DFT results

We ran PBEsol on Na3TlTe3 (Pm-3m) and found that its isotropic shear modulus μ (Hill approximation) is 5.00 GPa, its isotropic Young's modulus in the Voigt–Reuss–Hill (VRH) scheme is 14.07 GPa, its elastic constant C<sub>11</sub> is 55.81 GPa, its elastic constant C<sub>12</sub> is 10.46 GPa, its elastic constant C<sub>44</sub> is 0.41 GPa and its ω<sub>max</sub>(Γ) of the simulation cell is 170.7 1/cm.
We ran PET-MAD-S 1.6+D3(BJ) (machine-learned potential) on Ru<sub>2</sub>GaP (P2<sub>1</sub>) and found that its isotropic shear modulus μ (Hill approximation) is 77.65 GPa, its isotropic Young's modulus in the Voigt–Reuss–Hill (VRH) scheme is 201.4 GPa, its Poisson's ratio (Voigt–Reuss–Hill average) is 0.297, its polycrystalline longitudinal sound velocity is 5.396 km/s, its polycrystalline transverse sound velocity is 2.898 km/s and its Θ<sub>D</sub> (elastic) is 403.6 K.
When Ga<sub>2</sub>AlAsSb<sub>2</sub> (P3m1) is calculated with PET-OMAD-S (machine-learned potential), the isotropic shear modulus μ (Hill approximation) is 28.57 GPa, the isotropic Young's modulus in the Voigt–Reuss–Hill (VRH) scheme is 72.72 GPa, the elastic constant C<sub>11</sub> is 95.53 GPa, the elastic constant C<sub>12</sub> is 33.34 GPa, the elastic constant C<sub>13</sub> is 29.23 GPa and the elastic constant C<sub>33</sub> is 104.8 GPa.
When Na<sub>2</sub>CdSnTe<sub>4</sub> (I-42m) is calculated with PET-OMAD-S (machine-learned potential), the isotropic shear modulus μ (Hill approximation) is 8.60 GPa, the isotropic Young's modulus in the Voigt–Reuss–Hill (VRH) scheme is 22.90 GPa, the elastic constant C<sub>11</sub> is 28.00 GPa, the elastic constant C<sub>12</sub> is 22.63 GPa, the elastic constant C<sub>13</sub> is 12.90 GPa and the elastic constant C<sub>33</sub> is 51.53 GPa.
We ran rigid-ion Morse (force field) on ZnNi<sub>3</sub>TiSiO<sub>8</sub> (R3m) and found that its isotropic shear modulus μ (Hill approximation) is 87.05 GPa, its isotropic Young's modulus in the Voigt–Reuss–Hill (VRH) scheme is 224.6 GPa, its ω<sub>max</sub>(Γ) of the simulation cell is 880.8 1/cm, its mixing energy relative to Ni<sub>4</sub>TiSiO<sub>8</sub> and Zn<sub>4</sub>TiSiO<sub>8</sub> in the F-43m structure is 0.026 meV atom⁻¹, its Poisson's ratio (Voigt–Reuss–Hill average) is 0.290 and its polycrystalline longitudinal sound velocity is 7.478 km/s.
When InGaS<sub>2</sub> (R3m) is calculated with PET-OMAD-S+D3(BJ) (machine-learned potential), the isotropic shear modulus μ (Hill approximation) is 18.84 GPa, the isotropic Young's modulus in the Voigt–Reuss–Hill (VRH) scheme is 48.80 GPa, the elastic constant C<sub>11</sub> is 88.09 GPa, the elastic constant C<sub>12</sub> is 33.94 GPa, the elastic constant C<sub>13</sub> is 18.66 GPa and the elastic constant C<sub>33</sub> is 54.16 GPa.
We ran PET-OMAD-S (machine-learned potential) on L12 Pd3Au (Pm-3m) and found that its isotropic shear modulus μ (Hill approximation) is 39.99 GPa, its isotropic Young's modulus in the Voigt–Reuss–Hill (VRH) scheme is 111.4 GPa, its ΔE<sub>mix</sub> vs. Fm-3m Pd and Fm-3m Au is -50.94 meV atom⁻¹, its Poisson's ratio (Voigt–Reuss–Hill average) is 0.393, its polycrystalline longitudinal sound velocity is 3.997 km/s and its polycrystalline transverse sound velocity is 1.680 km/s.
We ran PET-MAD-S 1.6 (machine-learned potential) on Th<sub>2</sub>Al (I4/mcm) and found that its isotropic shear modulus μ (Hill approximation) is 24.45 GPa, its isotropic Young's modulus in the Voigt–Reuss–Hill (VRH) scheme is 64.08 GPa, its elastic constant C<sub>11</sub> is 83.91 GPa, its elastic constant C<sub>12</sub> is 50.13 GPa, its elastic constant C<sub>13</sub> is 38.30 GPa and its elastic constant C<sub>33</sub> is 86.09 GPa.
When CeZr<sub>3</sub>O<sub>8</sub> (Pm-3m) is calculated with PBE, the isotropic shear modulus μ (Hill approximation) is 92.25 GPa, the isotropic Young's modulus in the Voigt–Reuss–Hill (VRH) scheme is 242.6 GPa, the ω<sub>max</sub>(Γ) of the simulation cell is 644.6 1/cm, the Poisson's ratio (Voigt–Reuss–Hill average) is 0.315, the polycrystalline longitudinal sound velocity is 7.316 km/s and the polycrystalline transverse sound velocity is 3.803 km/s.
We ran PBE on Zr<sub>2</sub>RuFeSe<sub>2</sub> (R3m) (remark: doubtful) and found that its isotropic shear modulus μ (Hill approximation) is 56.35 GPa, its isotropic Young's modulus in the Voigt–Reuss–Hill (VRH) scheme is 149.2 GPa, its elastic constant C<sub>11</sub> is 210.8 GPa, its elastic constant C<sub>12</sub> is 106.6 GPa, its elastic constant C<sub>13</sub> is 105.7 GPa and its elastic constant C<sub>33</sub> is 216.4 GPa.
We ran LDA on SnPb<sub>2</sub>GeSe<sub>4</sub> (P4/mmm) and found that its isotropic shear modulus μ (Hill approximation) is 35.55 GPa, its isotropic Young's modulus in the Voigt–Reuss–Hill (VRH) scheme is 89.13 GPa, its ω<sub>max</sub>(Γ) of the simulation cell is 123.5 1/cm, its Poisson's ratio (Voigt–Reuss–Hill average) is 0.254, its polycrystalline longitudinal sound velocity is 3.803 km/s and its polycrystalline transverse sound velocity is 2.185 km/s.
We ran PET-OMat-S (machine-learned potential) on Al₂GaInSb₄ (Cm) and found that its isotropic shear modulus μ (Hill approximation) is 24.64 GPa, its isotropic Young's modulus in the Voigt–Reuss–Hill (VRH) scheme is 62.39 GPa, its Poisson's ratio (Voigt–Reuss–Hill average) is 0.266, its calculated Vickers hardness (empirical relation) is 3.721 GPa, its polycrystalline longitudinal sound velocity is 4.029 km/s and its polycrystalline transverse sound velocity is 2.275 km/s.
When PbSiGe<sub>2</sub> (Cm) is calculated with PET-OMAD-S (machine-learned potential), the isotropic shear modulus μ (Hill approximation) is 26.05 GPa, the isotropic Young's modulus in the Voigt–Reuss–Hill (VRH) scheme is 67.36 GPa and the ω<sub>max</sub>(Γ) of the simulation cell is 365.2 1/cm.
We ran MACE-MPA-0 (machine-learned potential) on MnFeNi<sub>2</sub> (Pmmm) (remark: not the ground state) and found that its isotropic shear modulus μ (Hill approximation) is 88.97 GPa and its isotropic Young's modulus in the Voigt–Reuss–Hill (VRH) scheme is 223.6 GPa.
We ran PET-OMat-S (machine-learned potential) on Ge<sub>7</sub>C (P-43m) and found that its isotropic shear modulus μ (Hill approximation) is 42.07 GPa, its isotropic Young's modulus in the Voigt–Reuss–Hill (VRH) scheme is 105.2 GPa, its ω<sub>max</sub>(Γ) of the simulation cell is 493.9 1/cm, its ΔE<sub>mix</sub> vs. Fd-3m Ge and Fd-3m C is 293.9 meV atom⁻¹, its Poisson's ratio (Voigt–Reuss–Hill average) is 0.250 and its calculated Vickers hardness (empirical relation) is 6.353 GPa.
We ran PET-MAD-S 1.6 (machine-learned potential) on In<sub>4</sub>P<sub>3</sub>N (P-43m) and found that its isotropic shear modulus μ (Hill approximation) is 29.62 GPa, its isotropic Young's modulus in the Voigt–Reuss–Hill (VRH) scheme is 78.89 GPa, its mixing energy relative to InP and InN in the F-43m structure is 95.28 meV atom⁻¹, its Poisson's ratio (Voigt–Reuss–Hill average) is 0.332, its calculated Vickers hardness (empirical relation) is 4.473 GPa and its polycrystalline longitudinal sound velocity is 4.775 km/s.
When KO4Br (I41/a) is calculated with SevenNet-l3i5 (machine-learned potential), the isotropic shear modulus μ (Hill approximation) is 8.05 GPa, the isotropic Young's modulus in the Voigt–Reuss–Hill (VRH) scheme is 20.70 GPa, the elastic constant C<sub>11</sub> is 29.51 GPa, the elastic constant C<sub>12</sub> is 12.96 GPa, the elastic constant C<sub>13</sub> is 10.40 GPa and the elastic constant C<sub>33</sub> is 21.13 GPa.
When MgZn<sub>3</sub>O<sub>4</sub> (Pm-3m) is calculated with PET-OMat-S (machine-learned potential), the isotropic shear modulus μ (Hill approximation) is 71.05 GPa, the isotropic Young's modulus in the Voigt–Reuss–Hill (VRH) scheme is 185.2 GPa, the mixing energy relative to MgO and ZnO in the Fm-3m structure is -5.501 meV atom⁻¹, the Poisson's ratio (Voigt–Reuss–Hill average) is 0.304, the polycrystalline longitudinal sound velocity is 6.561 km/s and the polycrystalline transverse sound velocity is 3.484 km/s.
We ran PET-OMat-S+D3(BJ) (machine-learned potential) on In<sub>3</sub>GaAlP<sub>4</sub>As (Cm) and found that its isotropic shear modulus μ (Hill approximation) is 35.19 GPa, its isotropic Young's modulus in the Voigt–Reuss–Hill (VRH) scheme is 90.27 GPa, its ω<sub>max</sub>(Γ) of the simulation cell is 423.1 1/cm, its mixing energy relative to Ga<sub>4</sub>AlP<sub>4</sub>As and In<sub>4</sub>AlP<sub>4</sub>As in the Cm structure is 6.508 meV atom⁻¹, its Poisson's ratio (Voigt–Reuss–Hill average) is 0.283 and its calculated Vickers hardness (empirical relation) is 5.313 GPa.
We ran MACE-MPA-0 (machine-learned potential) on BeAlGaO<sub>4</sub> (P2<sub>1</sub>/m) and found that its isotropic shear modulus μ (Hill approximation) is 59.16 GPa, its isotropic Young's modulus in the Voigt–Reuss–Hill (VRH) scheme is 156.4 GPa, its ω<sub>max</sub>(Γ) of the simulation cell is 834.5 1/cm, its mixing energy relative to BeGa<sub>2</sub>O<sub>4</sub> and BeAl<sub>2</sub>O<sub>4</sub> in the P21/m structure is 7.745 meV atom⁻¹, its Poisson's ratio (Voigt–Reuss–Hill average) is 0.322 and its polycrystalline longitudinal sound velocity is 7.890 km/s.
When HgZnS<sub>2</sub> (P3m1) is calculated with Stillinger-Weber (force field), the isotropic shear modulus μ (Hill approximation) is 28.08 GPa, the isotropic Young's modulus in the Voigt–Reuss–Hill (VRH) scheme is 76.04 GPa, the elastic constant C<sub>11</sub> is 130.3 GPa, the elastic constant C<sub>12</sub> is 67.36 GPa, the elastic constant C<sub>13</sub> is 63.89 GPa and the elastic constant C<sub>33</sub> is 130.0 GPa.
We ran MACE-MPA-0+D3(BJ) (machine-learned potential) on ScInGa<sub>2</sub>O<sub>6</sub> (R3) and found that its isotropic shear modulus μ (Hill approximation) is 73.95 GPa, its isotropic Young's modulus in the Voigt–Reuss–Hill (VRH) scheme is 193.6 GPa, its ω<sub>max</sub>(Γ) of the simulation cell is 631.2 1/cm, its mixing energy relative to ScGaO<sub>3</sub> and InGaO<sub>3</sub> in the R3c structure is 9.645 meV atom⁻¹, its Poisson's ratio (Voigt–Reuss–Hill average) is 0.309 and its polycrystalline longitudinal sound velocity is 6.691 km/s.
We ran MACE-MPA-0 (machine-learned potential) on Co6PdPtSi8 (R3) and found that its isotropic shear modulus μ (Hill approximation) is 84.07 GPa, its isotropic Young's modulus in the Voigt–Reuss–Hill (VRH) scheme is 224.3 GPa, its elastic constant C<sub>11</sub> is 340.2 GPa, its elastic constant C<sub>12</sub> is 166.5 GPa, its elastic constant C<sub>13</sub> is 161.9 GPa and its elastic constant C<sub>33</sub> is 367.4 GPa.
When GaAlSb<sub>2</sub> (Cm) is calculated with PET-MAD-S 1.6 (machine-learned potential), the isotropic shear modulus μ (Hill approximation) is 26.82 GPa and the isotropic Young's modulus in the Voigt–Reuss–Hill (VRH) scheme is 68.24 GPa.